Calculated properties

compound	symmetry	case	method	remark	result
BN	F-43m	Mg on B's site, charge +1, spin 1, about C3v symmetry	DD-PBE0 on HSE06 geometries	probably depends on the cell's size	sum of B atomic spin populations -0.03 electrons; sum of Mg atomic spin populations 0.04 electrons; sum of N atomic spin populations 1.99 electrons
magnesium monoxide	-	defect pair of substitutional Ti on the Mg site and substitutional B on the Mg site (Ti_{Mg}–B_{Mg}), charge state -1, S = 1, approximately Cs symmetry	r2SCAN on HSE06 geometries	-	sum of B atomic spin populations 0.44 electrons; sum of Mg atomic spin populations 0.04 electrons; sum of O atomic spin populations 0.30 electrons; sum of Ti atomic spin populations 1.22 electrons